According to r2SCAN+SOC, Ta2Pd [Fmmm, No. 69] has a density of states within about 0.4 eV of the Fermi energy of 0.759 states/eV per atom.
According to HSE06, HfZrCTe (11-20) [P-3m1, No. 164] (film 3.5 angstroms in thickness) (remark: doubtful: it includes the strain energy of another functional's geometry) has a surface energy γ of 1.3 J m-2.
According to MACE-MPA-0+D3(BJ) (machine-learned potential), ordered Hg0.25Zn0.75S0.75Te0.125Se0.125 [Pm, No. 6] has a polycrystalline shear modulus in the Voigt-Reuss-Hill approximation of 18.34 GPa, an E_Hill of 50.36 GPa, a max. Γ phonon freq. (computed cell) of 328.3 cm-1, a ΔE_mix vs. R3m HgZn3S3Te and R3m HgZn3S3Se of 2.351 meV per atom, a Poisson's ratio νH in the Hill approximation of 0.373 and an aggregate compressional wave velocity VP of 4.008 km s⁻¹.
At the HSEsol level, ordered TiTa0.5Nb0.5N2 (100) [I4/mmm, No. 139] (film 6.5 angstroms in thickness) shows a work function Φ of 2.6 eV.
At the r²SCAN level, Ru substituting for Co (site 2 of 4) in Sc3Co8Cu [Cm] (1 in 24) shows a density of states within about 0.4 eV of the Fermi energy of 0.816 states/eV per atom, a spin polarization ratio near the Fermi energy of -55.57 %, a total spin moment per cell of 31.65 μ_B and a largest on-site spin moment of 1.798 μ_B.
According to PBEsol, Ti3CrN4 [R-3m] has a density of states within about 0.4 eV of the Fermi energy of 0.434 states/eV per atom, a spin polarization ratio near the Fermi energy of 3.59 % and a largest on-site spin moment of 1.936 μ_B.
At the HSE06 level, a neutral In-on-Sc antisite defect in ordered Sc0.5In0.5N [P-4m2, No. 115] (vs. pure elements, 32 atoms/cell) (remark: doubtful: it includes the strain energy of another functional's geometry) shows a defect formation enthalpy ΔHf of 3.7 eV.
According to r²SCAN, Pb replacing Al in WAlO4 [C2/m, No. 12] (on 1 of 6 sublattice sites) (remark: doubtful: two programs disagree under PBEsol) has a largest on-site spin moment of 0.487 μ_B.
At the DSH level, Ni substituting for As in AsNbO4 [P-1] (1 in 6) (remark: doubtful: this method may have relaxed the cell to another structure than the given one) shows a calculated largest energy gap near the Fermi level of 2.037 eV and a calculated energy gap between occupied and unoccupied states of 2.037 eV.
At the LDA level, a (010) slab of MnFe6Al5 (film thickness ~12 Å, {110}-oriented with respect to the parent cubic axes) shows a density of states within about 0.2 eV of the Fermi energy of 1.256 states/eV per atom, a spin polarization ratio near the Fermi energy of -9.78 % and a largest on-site spin moment of 1.763 μ_B.
At the LDA level, a neutral Ba vacancy (next to 7 Ag) in Ba4Ag3Cu [Pmm2, No. 25] (32 atoms/cell) shows a density of states within about 0.4 eV of the Fermi energy of 0.677 states/eV per atom.
According to r²SCAN, a neutral Au-on-Zn antisite (site 1 of 3) in La2AuZn4Al3 [P-4m2] (30-atom cell) has a density of states within about 0.4 eV of the Fermi energy of 0.487 states/eV per atom.